DFT results

At the HSE06 hybrid DFT level, pyrochlore Bi$_2$O$_7$Ti$_2$ shows a least vertical distance from the electrons' band to the next, near its edge, in HSE06, up to 5 eV of 0.04 eV.
According to HSE06 hybrid DFT, ZnGaPS [R3m] has a complexity factor of the electrons in HSE06 of 13.7, an electron mass in HSE06, in the lightest direction of 0.26 mₑ, a least vertical distance from the electrons' band to the next, near its edge, in HSE06 of 0.17 eV, an assured complexity factor of the electrons in HSE06 of 2.1, an assured density-of-states mass of the electrons in HSE06 of 0.48 mₑ and a least vertical distance from the electrons' band to the next, near its edge, in HSE06, up to 5 eV of 0.17 eV.